crystal & symmetry & method & result \\
\hline
ScHfF7 & P42nm & r²SCAN & density 4.78 g/cm³; energy above competing phases 21 meV/atom; cohesive energy 5.97 eV/atom \\
Pt$_2$Bi$_3$Sb & R-3, rhombohedral & r2SCAN+rVV10 & density 12.74 g/cm³; energy above competing phases 19 meV/atom; cohesive energy 4.10 eV/atom; states at Fermi level 0.23 per eV per atom \\
ZrReP & P-62m & r²SCAN & density 11.00 g/cm³; energy above competing phases 87 meV/atom; cohesive energy 6.49 eV/atom; states at Fermi level 0.51 per eV per atom \\
RbAlMo$_2$O$_8$ & P-3, trigonal & r²SCAN & density 3.63 g/cm³; energy above competing phases -20 meV/atom; cohesive energy 5.64 eV/atom \\